DFT results

When Mg4B6O12S in I-43m is calculated with r²SCAN, the E(VB) − E(VB−1) is 0.00 eV. We ran r²SCAN on ThRuH$_6$ in R$\bar{3}$m and found that its E(VB) − E(VB−1) is 0.27 eV. We ran r²SCAN on CsRbPdF$_4$ in Pmmm and found that its E(VB) − E(VB−1) is 0.34 eV. When Ba$_2$SeO$_5$ in I4mm is calculated with r²SCAN, the E(VB) − E(VB−1) is 0.67 eV. When Cs$_2$TlIF$_2$ in P4/mmm is calculated with r²SCAN+rVV10, the E(VB) − E(VB−1) is 2.18 eV. When K$_2$PbCdO$_4$ in P2/m is calculated with r²SCAN, the E(VB) − E(VB−1) is 0.10 eV. When C$_{15}$H$_{18}$N$_2$O$_2$ in P1 is calculated with r²SCAN+rVV10, the E(VB) − E(VB−1) is 0.03 eV. When Na$_3$PrHo$_2$Se$_6$ in C2/m is calculated with r²SCAN+rVV10, the E(VB) − E(VB−1) is 0.00 eV.